Simulation summary

amorphous In-Ga-Zn oxide (In:Ga:Zn = 2:3:1), Zn atom (neighbours O at 1.87, 1.93 and 1.99 Å; nearest metal Ga at 3.06 Å; 2.1 Å from the defect) at an O vacancy with one H 3.0 Å away (charge 0; as H on metal; the missing O was bonded to 2 Ga and 1 Zn; the metals nearest to the vacant site are Zn at 2.1 Å, In at 2.1 Å, In at 2.5 Å, Ga at 3.2 Å and Ga at 3.6 Å) by LAK on r2SCAN geometries (remark: not checked against measurements; a learned potential made the glass; the isotropic part lacks core polarization; this form is never the stable one in HSE06) → ⁶⁷Zn isotropic hyperfine parameter A_iso 14.1 MHz, ⁶⁷Zn hyperfine tensor eigenvalue closest to zero 8.3 MHz, ⁶⁷Zn hyperfine tensor eigenvalue of second-largest magnitude 12.1 MHz, ⁶⁷Zn HFC tensor principal value of greatest magnitude 21.9 MHz